crystal	symmetry	system	theory	result
CoCu4Pt5	P4/mmm	(110) surface plane, 7.7-Å-thick slab	EAM (force field)	surface formation energy 2.50 J/m2
Ir7Ru	Fm-3m	-	LAK	N(E) within ~0.4 eV of E_F 0.895 states/eV per atom